ScPtNiGa in P63mc, (10-10) surface plane, 10.8 Å thick layer; HSE06; WF: 3.77 eV
V4NiGaC2 in P-6m2, Al incorporated on the Ga sublattice (Al_Ga), substitution level 1/4; PBEsol; average DOS within approximately ±0.4 eV of the Fermi level: 0.621 states/eV per atom
TiCu2Sb in P4/mmm, neutral Ti on the Sb site (Ti_Sb), 32 atoms per supercell; r2SCAN; average outward movement of the atoms coordinating the defect site: -0.067 angstrom; maximum host-atom displacement Δr_max: 0.101 angstrom
W2O3I4 in C2/m, sheet, N = 2 layers; rVV10; WF: 4.83 eV
WP2 in C2/m, neutral C interstitial, 36-atom cell, W-rich; BEEF-vdW (remark: doubtful: it includes the strain energy of another functional's geometry); ΔEf: 3.37 eV
CsTi5Se8 in C2/m, Bi substituting for Se (site 3 of 4), 1 in 16; LDA; average DOS within approximately ±0.4 eV of the Fermi level: 0.700 states/eV per atom
La2OSe2 in Cmc21, (100) surface plane, 6.2 Å thick layer; LDA (remark: doubtful: it includes the strain energy of another functional's geometry); surface energy: 0.99 J m⁻²
ZrCrAlC in P-6m2, (11-20) surface, 6.1 Å film; PBEsol; average DOS within approximately ±0.2 eV of the Fermi level: 0.630 states/eV per atom; spin polarization near the Fermi level: 8.05 %; maximum atom-resolved spin moment: 1.448 Bohr magnetons
Mg2ZrRh in F-43m, neutral Mg vacancy (next to 4 Mg and 4 Zr), 32-atom cell, from the pure elements; PBEsol (remark: doubtful: a reported test of magnetic order or of stability may not show what is said of it); ΔEf: -1.18 eV
Ta4MoSSe9 in Cm, Sb substituting for Se (site 9 of 9), 1 in 27; r2SCAN+D3(BJ); length of lattice vector a: 5.920 angstrom; b-axis length: 3.418 angstrom; c: 31.93 angstrom; average distance from the dopant site to its 3 nearest neighbors: 2.739 angstrom; atomic volume change ΔΩ/Ω0: 0.347 %
Ba2Mg2Ga in P-1, Cd incorporated on the Ga sublattice (Cd_Ga), substitution level 1/6; r2SCAN+SOC (remark: doubtful: it includes the strain energy of another functional's geometry); substitution energy: 0.33 eV
Ni4InAuZn2 in Cmmm; PBEsol (remark: doubtful: the cell and its end members may not have kept one structure); mixing energy relative to Ni2AuZn and Ni2InZn in the I4/mmm structure: -4.769 meV per atom